Computed values

Within HISS, one added water molecule (whole or as two hydroxyls) in amorphous Ga2O3 (at a site beside a void where it rests at charge 0 as two hydroxyls, with O bonded to Ga at 1.88 Å, Ga at 1.95 Å, and O bonded to Ga at 1.99 Å, Ga at 2.03 Å, Fermi level at the conduction band minimum, against water vapour) (remark: a learned potential made the glass; not checked against measurements, and a related check on crystals missed; without dispersion; one site in one model; includes a lasting rearrangement of the glass) is found to have a formation energy at charge 0 of -0.74 eV.